Computed values

wurtzite gallium nitride (P63mc, #186), Fe(i) defect, 300 K, defect conc. 1E20/cm3, q = +2, 4 unpaired e⁻, relaxation-time approx., excl. free-carrier scattering by HSE06 (partly with r2SCAN force constants) + T-matrix and Boltzmann transport (remark: the same calculation in r2SCAN missed its lab check on dopants that give free carriers; the defect's scattering is probably a little low; leaves out scattering by the defect's spin or reorientation; the force constants are rough) → phonon frequency at 50% cumulative lattice thermal conductivity 1.6 THz, phonon MFP Λ at κ_cum/κL = 50% 1200 nm
reaction Al(C2H5)3Cl* + ZrCpCl2* → Zr(C2H5)CpCl2* + Al(C2H5)2Cl* on Al-terminated D023-ZrAl3(110) by rev-vdW-DF2 (remark: this method missed its lab check; further bonds break past the saddle) → ETS − EIS, with the reactants adsorbed separately as the initial state 1.32 eV
m-HfO2(-111) fluorinated to 18.3 F per nm², reaction Hf* + 4 F* + THF(g) → Hf vacancy + HfF4(THF)(g) at a top Hf atom (originally bonded to 6 F; already out on the surface, 6.3 Å from its lattice site), after surface restructuring, in a cell of 1.31 nm² by HSE06-D3(BJ)//r2SCAN+rVV10 (remark: not checked against measurements; the surface has many rebuilt forms, and lower ones may exist; the surface is metastable, as it has a lower form) → ΔE_overall per atom removed 1.49 eV
monoclinic hafnium oxide (P21/c, #14), La(Hf)–La(Hf) complex, charge -1, spin 1/2, about C1 symmetry, nucleus: O with 3 Hf at 2.06 to 2.13 Å, 2.51 Å from the atom with the most spin by r2SCAN on HSE06 geometries (remark: this charge is never the stable one; in a test radical the isotropic part was over 25% off the all-electron value) → ¹⁷O isotropic hyperfine coupling constant -21.4 MHz, anisotropic ¹⁷O hyperfine coupling constant b (A∥ = a + 2b) -15.9 MHz
rutile TiO2 (P42/mnm), vanadium (V, which isn't a vacancy) on Ti's site, charge +1 by DFT (r2SCAN) → 2-atom average of the O net atomic charge (Bader) at 3.5 Å from the defect center -1.16 e, 4-atom average of the Ti net atomic charge (Bader) at 3.5 Å from the defect center 2.33 e, Bader charge of one O atom 4.1 Å from the defect center -1.17 e, 2-atom average of the O net atomic charge (Bader) at 5.3 Å from the defect center -1.15 e
substitutional Cl on the O site in amorphous Ga-Zn-O (Ga:Zn = 1:1), O site, first coordination shell in the undefected structure: 2 Ga (1.85, 1.89 Å) + 1 Zn (1.97 Å) by DFT (r2SCAN) (remark: a learned potential made the glass; not checked against measurements; one site in one model; one of its charges may have a lower form; includes a lasting rearrangement of the glass) → (+/-) charge transition level below the CBM -0.52 eV
the reaction MoCl* → Mo* + Cl* on Si-terminated Mo3Si(110) precovered with 5.9 Si per nm², 1.35 nm² cell by rev-vdW-DF2 (remark: this method missed its lab check on clean surfaces' barriers; the surface itself rearranges; the top lies below the separated reactants or products) → activation barrier relative to the adsorbed reactant 0.32 eV, difference in gas-referenced transition-state energy between the covered and clean surfaces (covered − clean) -0.35 eV
post-reaction complex for the gas-phase ligand metathesis PtF6 + SiH2Cl2 → PtClF5 + SiH2ClF, multiplicity = 3 by ωB97X-D3(BJ) → entropy minus the summed entropies of the isolated reactants, all at 1 bar and 298 K -145.2 J/(mol K), internuclear distance R(F–Cl) of the additional bond between the two reactant fragments 4.20 angstrom, Mayer bond index of the additional F–Cl bond joining the two reactants 0.12, internuclear distance R(F–Si) of the additional bond between the two reactant fragments 1.98 angstrom, Mayer bond index of the additional F–Si bond joining the two reactants 0.46, total Hirshfeld charge of the reactant 1 fragment -0.30 e